First-principles data

manganese iron boride (MnFeB8) (space group P2/m) | r2SCAN meta-GGA | formation energy -0.17 eV per atom
calcium zirconium titanium oxide (CaZrTi2O7) (space group C2) | revTPSS | formation energy -3.13 eV per atom [lab value: CaZrTi2O7 (zirconolite, C2/c): formation enthalpy -3713.8 kJ/mol (298.15 K, oxide melt solution calorimetry)]
Ta-Au-Ni compound Ta2Au9Ni (space group P4/mmm) | DFT (PBEsol) | formation energy 0.17 eV per atom
tantalum molybdenum silicide (Ta5MoSi4) (space group P4/m) | r2SCAN meta-GGA | formation energy -0.55 eV per atom
Rb3ClBr2 (space group P-3m1) | SCAN+rVV10 | formation energy -2.16 eV per atom
CaLu3Se4 (space group Cmmm) | HSE06 hybrid DFT | formation energy -1.83 eV per atom
Fe3Ni (space group P2/m) | PET-OMat-S (machine-learned potential) | formation energy 0.01 eV per atom
Rb2FeSe2O6 (space group R-3m) | OFR2 (remark: doubtful: it includes the strain energy of another functional's geometry) | formation energy -1.26 eV per atom
Ti2MoSe2Te4 (space group P3m1) | PET-OMat-S (machine-learned potential) (remark: doubtful: it includes the strain energy of another functional's geometry) | formation energy -0.55 eV per atom
tantalum tungsten silicide (TaWSi4) (space group P4/nmm) | RPA@r2SCAN | formation energy -0.32 eV per atom
Y-Ti-Co compound YTi2Co3 (space group P4/mmm) | MS2 (remark: doubtful: it includes the strain energy of another functional's geometry) | formation energy -0.30 eV per atom
ZrTiSiGe (space group Pmmm) | r2SCAN meta-GGA | formation energy -0.50 eV per atom
cadmium aluminum gallium telluride (Cd2Al3GaTe8) (space group C2) | r2SCAN meta-GGA | formation energy -0.55 eV per atom
Ti-Au compound TiAu4 (space group Pnma) | PET-MAD-S 1.6 (machine-learned potential) | formation energy -0.29 eV per atom
Fe-Sn compound FeSn2 (space group Fddd), in the ferromagnetic phase | OFR2 (remark: doubtful: it includes the strain energy of another functional's geometry) | formation energy 0.08 eV per atom
Sc-Fe-Pd-Zn compound Sc4FePd2Zn (space group R-3m) | r2SCAN meta-GGA | formation energy -0.51 eV per atom
Na2Ta2Se3S (space group P3m1) | HSE06 hybrid DFT | formation energy -1.14 eV per atom
HfIrSn (space group P-62m) | DFT-LDA (remark: doubtful: it includes the strain energy of another functional's geometry) | formation energy -0.73 eV per atom
sodium thallium gallium nitride (Na3Tl3Ga2N6) (space group P-6) | DFT-LDA | formation energy 0.10 eV per atom
Ca-Au-Hg compound CaAuHg3 (space group I4mm) | DFT (PBEsol) | formation energy -0.35 eV per atom
LaYAl2 (space group P4/mmm) | DFT (PBEsol) | formation energy -0.40 eV per atom
indium gallium aluminum nitride (In2Ga3Al3N8) (space group P3m1) | PBEsol+D3 (remark: doubtful: it includes the strain energy of another functional's geometry) | formation energy -0.91 eV per atom
Sr2Cu2ZnO2S2 (space group I4/mmm) | r2SCAN meta-GGA | formation energy -1.67 eV per atom
Ti3Ru (space group Fm-3m) | RPA@PBEsol (remark: doubtful: it includes the strain energy of another functional's geometry) | formation energy -0.25 eV per atom